Formula, Symmetry, Theory, Remark, Result
Ba3Sr3As4P2, P-62m, r²SCAN+rVV10, -, elastic shear modulus 23.0 GPa; Young's modulus E 58.4 GPa; transverse contraction ratio 0.27; density 4.44 g/cm³; K 42.4 GPa; universal anisotropy 0.16
Nb3ZnC2, P6_3/mmc, DFT-r2SCAN, -, "ħω_p 3.11 eV; root-mean-square Fermi velocity 3.67 ×10⁵ m/s; ρλ 19.4 ×10⁻¹⁶ Ω m²; ωp,min 2.37 eV; max. plasma freq. 3.43 eV; ρ × λ (best axis) 16.2 ×10⁻¹⁶ Ω m²"
C20H12CuN2O4, C2/c, r²SCAN+rVV10, -, magnitude of CQ(Cu) 25.3 MHz; highest Cu NQR frequency 12.8 MHz
fenaksite (KNaFeSi4O10), -, r²SCAN+U, -, stiffness matrix element C24 -10.2 GPa; stiffness matrix element C25 -7.6 GPa; stiffness matrix element C26 -4.7 GPa; stiffness matrix element C34 1.1 GPa; stiffness matrix element C35 -17.7 GPa; stiffness matrix element C36 -6.6 GPa
SrZnP2, Pnma, DFT-HSE06, -, computed band gap Eg 0.00 eV
BiCuRuO5, C2/c, r²SCAN+U, -, Ru 4d electron count per atom (filled states) 5.6; occupied Ru 4d band center relative to the valence band maximum -4.21 eV; O 2p electron count per atom (filled states) 4.9; occupied O 2p band center relative to the valence band maximum -3.93 eV
MnPd6Ge, P4/mmm, DFT-r2SCAN, -, ε2 at 3 eV excluding the intraband (Drude) term 15; ε2 at 5 eV excluding the intraband (Drude) term 6.6
MoP2, Cmc2_1, DFT-r2SCAN, -, ε2 at 3 eV excluding the intraband (Drude) term 17; ε2 at 5 eV excluding the intraband (Drude) term 21
Rb5ErMo4O16, P2/c, r²SCAN shifted to the HSE06 gap, 4f levels left out, photon energy at which the direct absorption coefficient reaches 1 μm⁻¹ 5.68 eV; computed absorption edge offset above Eg 0.08 eV; photon energy at which the direct absorption coefficient reaches 10 μm⁻¹ 5.93 eV; direct-transition absorption coefficient α(589 nm) 0.00 per μm; ideal PCE at 0.5 μm absorber thickness (direct transitions only) 0.0 %
C10H6CdN12, I4_1/amd, r²SCAN+rVV10, -, energy above hull (E_hull) 261 meV/atom; atomization energy per atom 5.04 eV/atom; density 2.00 g/cm³
La2ZnSi3, P-6m2, DFT-r2SCAN, -, volume per atom 22.0 Å³/atom
V6Au, R-3, DFT-r2SCAN, -, Fermi-level density of states g(EF) in the presence of SOC 0.85 per eV per atom
Ba3Sr2CaS6, C2/m, r²SCAN+rVV10, -, hydrostatic pressure coefficient of the energy gap -38.0 meV/GPa; computed volume deformation potential of the band gap aV 1.94 eV; computed volume deformation potential of the minimum direct band gap 2.12 eV; K 51.0 GPa
Mg6NiAg5, Immm, DFT-r2SCAN, -, 3d-projected local density of states at the Fermi level per eV per nickel atom 0.65; 4d-projected local density of states at the Fermi level per eV per silver atom 0.029
Co(H2PO2)Cl·H2O, Pbca, r²SCAN+U+rVV10, -, net magnetization 0.00 μB/atom
Ca3Y2Sb3O14, C2/m, DFT-r2SCAN, "metallic, and in good metals electrons carry most of the heat", K/G 1.75; speed of longitudinal sound waves 7.09 km s⁻¹; transverse elastic wave velocity vt 4.04 km s⁻¹; average speed of sound 4.49 km s⁻¹; Debye temperature 567 K; amorphous limit of the lattice thermal conductivity 1.5 W/mK